Simulation summary

Compound; Symmetry; Case; Method; Result; lab value
Sc3AsSe2; R-3m; spin-orbit: if heavy; r²SCAN; line resistivity at 8 nm linewidth and 300 K (square cross-section, r2SCAN with any spin-orbit coupling correction) 45.0 μΩ·cm; -
hexagonal cobaltous oxide; -; -; r²SCAN; "density 5.40 g/cm^3; crystal binding energy relative to isolated atoms 4.89 eV atom⁻¹"; CoO (Fm-3m): density 6.438 g/cm³ (298 K), cohesive energy 911.8 kJ/mol (298 K)
ordered Mg0.75Hg0.25; Pm-3m; -; r²SCAN; "vF (rms) 11.83 10⁵ m/s; plasma frequency for light polarized along a 7.81 eV; plasma frequency along the b axis 7.81 eV; unscreened plasma frequency along c 7.81 eV"; -
HfNiO3; R-3; -; HSE06; "HSE06 frequency of the most intense IR mode 307 cm⁻¹; HSE06 IIR of the most intense line 1508 km/mol per formula unit; summed intensity of all IR-active modes per unit volume with the HSE06 hybrid functional 72.42 km/mol per Å³; HSE06 intensity of the strongest IR band as a share of the total IR intensity 37 %; highest Γ-point phonon frequency without LO–TO splitting (HSE06) 681 cm⁻¹"; -